{"formula": "low-density amorphous InGaZnO4 (5.24 g/cm³)", "case": "Ga atom (bonded to 4 O; to 5 O without the defect; 2.60 Å from the defect) at an O vacancy holding one H (charge -1; as H on metal; the missing O was bonded to 1 In, 2 Ga and 1 Zn; nearest metals Zn at 1.6 Å, In at 2.0 Å, Ga at 2.3 Å, In at 3.2 Å and Ga at 3.4 Å)", "xc": "HSE06 on r²SCAN geometries", "remark": "such values missed their lab check; a learned potential made the glass; it may ionize in a larger cell; metals trap two of the electrons, and in HSE06 such forms are almost never as stable as charge +1; the sign means little, as η is near 1", "⁷¹Ga NMR quadrupolar coupling parameter C_Q [MHz]": -21.5}
{"formula": "amorphous Ga2O3", "case": "Ga atom (bonded to 4 O; to 5 O without the defect; 2.38 Å from the defect) at an O vacancy (charge +2; the missing O was bonded to 3 Ga; nearest metals Ga at 2.4 Å, Ga at 2.4 Å, Ga at 3.0 Å, Ga at 3.2 Å and Ga at 3.5 Å)", "xc": "LAK on r²SCAN geometries", "remark": "such values missed their lab check; a learned potential made the glass; includes a lasting rearrangement of the glass; the sign means little, as η is near 1", "⁷¹Ga NMR quadrupolar coupling parameter C_Q [MHz]": 21.9}